DFT results

| Crystal | Space group | Method | Computed band gap [eV] |
|---|---|---|---|
| orthorhombic BaCd₂O₃ | Immm | hybrid DFT (HSE06) | 1.6 |